Calculated properties

Compound  System  Functional  Remark  Initial-state part of the N 1s shift (relative to the substrate's own line) [eV]
clean (100) surface of TiN  N atom (in C9H24HfN3; bonded to 2 C and Hf, and to Ti of the surface; one of 2 alike) of the adsorbed product of the step Hf(NEtMe)4 → Hf(NEtMe)3* + NEtMe*, adsorbate coverage of 0.86 per nm²  r²SCAN ΔSCF on r²SCAN+rVV10 geometries  its lab check passed, but had no case like this; the product may have lower forms  1.01